Task: estimate the DD-PBE0 on HSE06 geometries result for Co on Si's site in diamond cubic Si (Fd-3m) (charge -1, spin 1, about Cs symmetry, nucleus: Si with 4 Si at 2.35 to 2.36 Å, 5.93 Å from the atom with the most spin, mean of 4 alike) (remark: the isotropic part lacks core polarization).
Answer: isotropic hyperfine interaction with the ²⁹Si nucleus -8.28 MHz and ²⁹Si anisotropic hyperfine parameter b (with A∥ = a + 2b) -1.05 MHz